DFT results

* Sn$_{3}$Ir$_{2}$RhGd$_{3}$ [P$\bar{6}$2m]: DFT-r2SCAN modulus of elasticity in shear 42 GPa, elastic modulus (E) 112 GPa
* PdPt4Ga2Al [Pbam]: DFT-PBE modulus of elasticity in shear 43.4 GPa, elastic modulus (E) 120 GPa
* Pt$_{8}$B$_{7}$ [Cm]: DFT-PBE modulus of elasticity in shear 60 GPa, elastic modulus (E) 162 GPa
* HgPtSc [F$\bar{4}$3m]: DFT-r2SCAN modulus of elasticity in shear 6 GPa, elastic modulus (E) 17 GPa
* Zn$_{4}$TiZrHf$_{3}$ [I4mm], no spin: DFT-r2SCAN modulus of elasticity in shear 58 GPa, elastic modulus (E) 150 GPa
* CuSi2N3 [Cmc21]: DFT-r2SCAN modulus of elasticity in shear 102 GPa, elastic modulus (E) 247 GPa
* RuLi$_{4}$O$_{5}$ [I4/m]: DFT-r2SCAN modulus of elasticity in shear 75.5 GPa, elastic modulus (E) 180 GPa
* Zr6CuSn [Fm-3m]: DFT-r2SCAN modulus of elasticity in shear 52 GPa, elastic modulus (E) 135 GPa
* NiWB [Pnma]: DFT-r2SCAN modulus of elasticity in shear 176.6 GPa, elastic modulus (E) 451 GPa
* Ru$_{2}$SrGe$_{2}$ [I4/mmm]: DFT-r2SCAN modulus of elasticity in shear 58 GPa, elastic modulus (E) 140 GPa
* CsKCr2Te4 [R-3m]: DFT-r2SCAN modulus of elasticity in shear 22 GPa, elastic modulus (E) 54 GPa
* IrNi$_{2}$Re [I$\bar{4}$m2]: DFT-PBE modulus of elasticity in shear 119.9 GPa, elastic modulus (E) 317 GPa
* CdLu$_{3}$N [Pm$\bar{3}$m]: DFT-r2SCAN modulus of elasticity in shear 80 GPa, elastic modulus (E) 189 GPa
* UThFe$_{2}$O$_{6}$ [Pmc2$_{1}$]: r²SCAN+U modulus of elasticity in shear 56 GPa, elastic modulus (E) 151 GPa
* ScPbCsO$_{4}$ [P2$_{1}$/m]: r²SCAN+rVV10 modulus of elasticity in shear 25 GPa, elastic modulus (E) 65 GPa
* MoNbLi$_{2}$O$_{4}$ [P$\bar{6}$m2]: DFT-r2SCAN modulus of elasticity in shear 102 GPa, elastic modulus (E) 253 GPa